Calculated properties

| formula | theory | remark | energy of substitutional Re relative to the lowest-energy Re configuration there [eV] |
|---|---|---|---|
| Re diffusion in bulk Ir | DFT-r2SCAN | this method missed its lab check | 0.00 |